First-principles data

bare, unpassivated (001) surface of the monoclinic polymorph of HfO₂, Cl atom (bonded to 2 Hf of the surface) of reacted TaCl5 (split into Cl4Ta (on Hf and O) and Cl (on Hf)), θ = 0.95 nm⁻² / HSE06 ΔSCF on r2SCAN+rVV10 geometries (remark: its lab check passed, but had no case like this; the surface is metastable, as it has a lower form; other products may be lower) / core-level Cl 2p3/2 binding energy (from the vacuum level of the adsorbate-free surface, calibrated to one measured line): 204.36 eV
wurtzite Al₀.₆₇Sc₀.₃₃N(0001) thin-film capacitor with its top and bottom Pd(001) electrodes shorted together, 8 cation planes, ordered zigzag-chain alloy, strained fcc Pd (film lattice), sharp single-domain model, interface the polarization arrow points at / r2SCAN+rVV10 (remark: not checked against measurements; the electrode is strained by up to 6.7%; an electrode reconstructed) / areal density of contacts from the film's Sc to the electrode's Pd: 15.7 per nm² / shortest length of contacts from the film's Sc to the electrode's Pd: 2.61 Å / mean length of contacts from the film's Sc to the electrode's Pd: 3.02 Å
amorphous ternary oxide containing indium and zinc in a mole ratio of 1 to 3, H atom (neighbours Zn at 1.55 Å (which has 3 O), Zn at 1.74 Å (3 O); nearest O at 2.37 and 2.41 Å) at an O vacancy with one H 3.5 Å away (charge -1; as H on metal; the missing O was bonded to 1 In and 3 Zn; the metals nearest to the vacant site are Zn at 1.5 Å, Zn at 2.0 Å, Zn at 2.1 Å, In at 2.1 Å and In at 3.5 Å) / LAK on r2SCAN geometries (remark: such values missed their lab check, which had only other elements; a learned potential made the glass; it may ionize in a larger cell; metals trap two of the electrons, and in HSE06 such forms are almost never as stable as charge +1) / quadrupole coupling C_Q of ²H: 0.068 MHz / field-gradient asymmetry η: 0.47
perfect crystal of hcp Ru, uniaxial tension normal to (101̄3) at 0 K, lateral lattice fixed, no shear, minimal cell (slip suppressed) / r2SCAN meta-GGA (remark: not checked against measurements) / ideal tensile strength (the highest normal stress): 40.7 GPa
bare aluminum (111) substrate, band of the rock of CH3 bonded to C (4 modes per cell) at the reacting site after the step Ru(dmbd)(CO)3 → Ru(dmbd)(CO)2* + CO* (dmbd = 2,3-dimethylbutadiene), lateral cell size 1.1 nm² / r2SCAN+rVV10 (remark: such values missed their lab check in r2SCAN+rVV10; the product may have lower forms) / harmonic wavenumber of the band's lowest mode: 996 cm-1 / harmonic wavenumber of the band's highest mode: 1041 cm-1
H interstitial in 4:1:1 (In:Ga:Zn) amorphous In-Ga-Zn oxide, number of atoms: 174, sample index: 4 / HSE06 + transition-state theory with r2SCAN prefactors (remark: a learned potential made the glass; the activation energy is too high, to judge by measurements) / log10 of the diffusivity's Arrhenius prefactor in cm²/s (charge +1, 100 to 400 °C): -0.7
Sn impurity at a coherent Ir(111)–Ru(0001) interface, 0.77 nm² of interface per solute atom, supercell with 1:1 surface cells, rotation angle 0°, in-plane strains in Ru of 0.5% and 0.5% / RPBE (remark: the same calculation in r2SCAN missed its lab check; an idealized interface, with no sites tried inside the Ru; the conductor would break within itself first) / Rice-Wang change in the work of separation per solute atom (negative if embrittling) (solute on the Ru fracture surface): -1.78 eV
A-type La₂O₃, N(O)-Ge(La) associate, charge +3, spin 1/2, on the O site with 4 La at a mean 2.39 Å, about C1 symmetry, nucleus: La with 7 O at 2.30 to 2.82 Å, 3.64 Å from the atom with the most spin / PBEsol on HSE06 geometries / net spin on the atom (in its Voronoi cell): 0.006 electrons
ZrC (space group Fm-3m), Sn on C's site, rich limits set by the pure elements or spontaneous vacancies, ignoring other compounds / r2SCAN meta-GGA (remark: not checked against measurements) / solution energy (Zr-rich, Sn from bulk Sn): 4.69 eV / solution energy (C-rich, Sn from bulk Sn): 5.83 eV
clean silicon (111) surface with a 2×2 array of adatoms, reaction Si3H8(g) → Si3H7* + H* (dissociative adsorption; Si3H7 goes to the Si rest atom and H to the Si adatom) at an adatom and the nearest rest atom (bare Si and bare Si), 1.54 nm² slab cell / r2SCAN+rVV10 / Si-Si distance at the transition state (a bond that the reaction forms): 2.68 Å / H-Si distance at the transition state (a bond that the reaction forms): 1.81 Å / Si-H distance at the transition state (a bond that the reaction breaks): 1.70 Å / lower bound on the transition state's imaginary frequency: 338 cm-1
reaction between neutral C₆H₁₈N₄ and the [Cu(H₂O)₄]⁺ cation in water that yields [Cu(C₆H₁₈N₄)]⁺ and releases 4 H₂O, ligand, in any protonation state: triethylenetetramine / ωB97M-V/SMD//B3LYP-D4 with 12 explicit outer waters plus a DLPNO-CCSD(T) correction found without them (remark: the same calculation in ωB97M-V/SMD missed its lab check; the method's mean absolute error on like measurements is 2.3 log units) / log10 of the binding constant at 25 °C: 17.4
alpha-quartz SiO2 (space group P3221), C on O's site next to interstitial Cu, net spin 1 μB at charge +2 and 2 μB at charge +1 / HISS (remark: may be a broken-symmetry spin state; the spin is unsure; one vibration describes it poorly; such barriers missed their lab check, and real ones can be far lower) / classical capture barrier from the configuration-coordinate curves (hole capture at charge +1): 0.04 eV / Marcus capture barrier (hole capture at charge +1): 0.03 eV